At the DFT-PBE level, cubic LaLi₂In (Fm3̄m) shows a lowest optical phonon at the zone centre (negative if imaginary) of 100.5 cm⁻¹.
According to DFT-PBE, trigonal Cd₂Hg₂S₃Se (P3m1) (+2% biaxial strain in the (10-10) plane) has a lowest optical phonon at the zone centre (negative if imaginary) of 24.49 cm⁻¹.
According to DFT-r2SCAN, BaZrO2Se (P4/mmm) (at 10 GPa) has a lowest optical phonon at the zone centre (negative if imaginary) of -124.1 cm⁻¹.
At the MACE-MPA-0 (machine-learned potential) level, tetragonal NbW₄GeSi₉ (I4mm) shows a lowest optical phonon at the zone centre (negative if imaginary) of 64.48 cm⁻¹.
According to SevenNet-l3i5 (machine-learned potential), tetragonal HfNbO₄ (I4̄m2) has a lowest optical phonon at the zone centre (negative if imaginary) of 101.0 cm⁻¹.
According to DFT-PBEsol, an ultrathin sheet of CdCl₂ (cadmium chloride) (+3% uniaxial strain in its plane, at right angles to a shortest lattice vector, other dimensions held) has a lowest optical phonon at the zone centre (negative if imaginary) of 122.6 cm⁻¹.
According to MACE-MPA-0 (machine-learned potential), orthorhombic Mg₃ZnO₄ (Cmmm) (-3% biaxial strain in the (001) plane) has a lowest optical phonon at the zone centre (negative if imaginary) of 152.1 cm⁻¹.
At the DFT-PBEsol level, tetragonal CoCuIn₂ (P4/mmm) (remark: not the ground state) shows a lowest optical phonon at the zone centre (negative if imaginary) of 103.0 cm⁻¹.